DFT results

MgTi₃N in Cmcm, No. 63 was studied in r²SCAN, where its formation energy equals -0.8 eV/atom.

UAm₂N₄ in Pbam, No. 55 was studied in r²SCAN, where its volume equals 15 Å³/atom.